First-principles data

compound & symmetry & method & result \\
\hline
SnTeSe & No. 31 & r2SCAN+rVV10 & nearest neighbours (Sn–Se) 2.74 Å; nearest neighbours (Sn–Te) 2.91 Å \\
C$_{7}$H$_{9}$N$_{3}$O & No. 14 & r2SCAN+rVV10 & nearest neighbours (H–N) 1.01 Å; nearest neighbours (C–H) 1.08 Å; nearest neighbours (C–O) 1.25 Å; nearest neighbours (C–N) 1.35 Å; nearest neighbours (C–C) 1.38 Å \\
CuCo$_{5}$Se$_{8}$ & No. 216 & r2SCAN meta-GGA & nearest neighbours (Co–Se) 2.35 Å; nearest neighbours (Cu–Se) 2.37 Å \\
KH$_{2}$ICl$_{8}$ & No. 2 & r2SCAN+rVV10 & nearest neighbours (H–Cl) 1.30 Å; nearest neighbours (I–Cl) 2.49 Å; nearest neighbours (K–Cl) 3.12 Å \\
Pd$_{7}$Pt & No. 225 & r2SCAN meta-GGA & nearest neighbours (Pd–Pd) 2.77 Å; nearest neighbours (Pd–Pt) 2.77 Å \\
Co3Rh2Se8 & C2/m & r2SCAN meta-GGA & nearest neighbours (Co–Se) 2.35 Å; nearest neighbours (Rh–Se) 2.45 Å \\
LaMgGe & No. 129 & r2SCAN meta-GGA & nearest neighbours (Mg–Ge) 2.80 Å; nearest neighbours (La–Ge) 3.25 Å \\
Li$_{2}$AgSb & No. 216 & r2SCAN meta-GGA & nearest neighbours (Li–Ag) 2.86 Å; nearest neighbours (Li–Sb) 2.86 Å \\
LiSr$_{2}$Be(B$_{2}$O$_{5}$)(BO$_{3}$) & No. 14 & r2SCAN meta-GGA & nearest neighbours (B–O) 1.35 Å; nearest neighbours (Be–O) 1.63 Å; nearest neighbours (Li–O) 1.86 Å; nearest neighbours (Sr–O) 2.48 Å \\
Zr$_{6}$Pt$_{2}$P & No. 189 & r2SCAN meta-GGA & nearest neighbours (Zr–P) 2.69 Å; nearest neighbours (Zr–Pt) 2.77 Å \\
perovskite cadmium hafnate & - & r2SCAN meta-GGA & nearest neighbours (Hf–O) 2.08 Å; nearest neighbours (Cd–O) 2.27 Å \\
ScPdIn$_{5}$ & No. 123 & r2SCAN meta-GGA & nearest neighbours (Pd–In) 2.78 Å; nearest neighbours (In–In) 3.04 Å; nearest neighbours (Sc–In) 3.13 Å \\
Cs2NaCmBr6 & Fm-3m & r2SCAN+rVV10 & nearest neighbours (Cm–Br) 2.82 Å; nearest neighbours (Na–Br) 2.83 Å; nearest neighbours (Cs–Br) 4.00 Å \\
ordered RhIn$_{0.75}$Al$_{0.25}$ & No. 123 & r2SCAN meta-GGA & nearest neighbours (Rh–Al) 2.61 Å; nearest neighbours (Rh–In) 2.75 Å \\
Ni$_{9}$GaSb$_{2}$ & No. 123 & r2SCAN meta-GGA & nearest neighbours (Ni–Ga) 2.50 Å; nearest neighbours (Ni–Ni) 2.50 Å; nearest neighbours (Ni–Sb) 2.58 Å \\
NiCo$_{5}$Te$_{12}$ & No. 12 & r2SCAN+rVV10 & nearest neighbours (Co–Te) 2.53 Å; nearest neighbours (Ni–Te) 2.55 Å \\
La2HCl3 & C2/m & r2SCAN+rVV10 & nearest neighbours (La–H) 2.42 Å; nearest neighbours (La–Cl) 2.88 Å \\
RbNa$_{2}$Sn$_{2}$I$_{7}$ & No. 44 & r2SCAN+rVV10 & nearest neighbours (Sn–I) 3.02 Å; nearest neighbours (Na–I) 3.14 Å; nearest neighbours (Rb–I) 4.01 Å \\
Ti$_{5}$Ta & No. 189 & r2SCAN meta-GGA & nearest neighbours (Ti–Ta) 2.89 Å; nearest neighbours (Ti–Ti) 2.90 Å \\
CuSn$_{2}$SeS$_{3}$ & No. 166 & r2SCAN meta-GGA & nearest neighbours (Cu–S) 2.27 Å; nearest neighbours (Cu–Se) 2.55 Å; nearest neighbours (Sn–S) 2.64 Å \\
BaCaSn$_{2}$O$_{6}$ & No. 26 & r2SCAN meta-GGA & nearest neighbours (Sn–O) 2.03 Å; nearest neighbours (Ca–O) 2.40 Å; nearest neighbours (Ba–O) 2.60 Å \\
SrCa$_{2}$H$_{6}$ & No. 71 & r2SCAN meta-GGA & nearest neighbours (Ca–H) 2.36 Å; nearest neighbours (Sr–H) 2.46 Å \\
Rb2MnPdBr6 & Fm-3m & r2SCAN+U+rVV10 & nearest neighbours (Mn–Br) 2.63 Å; nearest neighbours (Pd–Br) 2.64 Å; nearest neighbours (Rb–Br) 3.72 Å \\
Fe2Pd5Cu & I4/mmm & r2SCAN meta-GGA & nearest neighbours (Fe–Pd) 2.68 Å; nearest neighbours (Pd–Cu) 2.68 Å; nearest neighbours (Pd–Pd) 2.68 Å \\